AM05 predicts that InGa3P2As2 in Pm, #6 (remark: doubtful: it includes the strain energy of another functional's geometry) has a formation energy from the elements of -0.29 eV/atom.